When B2O3 (amorphous) is measured, the shear modulus is 6.4 GPa (solid-like (unrelaxed) modulus of the glass) and the Young's modulus is 17 GPa. When boron trioxide (B<sub>2</sub>O<sub>3</sub>) [P6<sub>3</sub>/m] is calculated with r²SCAN+rVV10, the shear modulus is 26 GPa and the Young's modulus is 64 GPa.
We ran DFT (r2SCAN) on RbHP<sub>2</sub>O<sub>6</sub> [Cc] and found that its shear modulus is 125 GPa and its Young's modulus is 309 GPa.
We ran DFT (r2SCAN) on Re<sub>5</sub>MoB<sub>2</sub> [Cm] (spin polarisation off) and found that its shear modulus is 176 GPa and its Young's modulus is 458 GPa.
We ran DFT (r2SCAN) on MnVBC [Cmcm] and found that its shear modulus is 203 GPa and its Young's modulus is 484 GPa.
We ran DFT (r2SCAN) on scheelite-type barium tungstate and found that its shear modulus is 26.1 GPa and its Young's modulus is 69 GPa.
We ran r²SCAN+rVV10 on ReGaBeO<sub>6</sub> [P2<sub>1</sub>] and found that its shear modulus is 24 GPa and its Young's modulus is 60 GPa.
When InRhCe [P-62m] is calculated with DFT (PBE), the shear modulus is 24.6 GPa and the Young's modulus is 68 GPa.
When K2PdBi2 [Cmcm] is calculated with r²SCAN+rVV10, the shear modulus is 11 GPa and the Young's modulus is 27 GPa.